First-principles data

| Formula | Space group | Case | expt. | Method | Calculated smallest valence-to-conduction band gap at the same k-point [eV] |
|---|---|---|---|---|---|
| GeC | R-3m | +3% uniaxial strain along [1-100], other dimensions held | - | HSEsol | 2.072 |
| AlSb | F-43m | -1.5% uniaxial strain along [110] | unstrained AlSb (zincblende, F-43m): smallest direct gap = 2.39 eV (0 K) | HSE06 | 2.314 |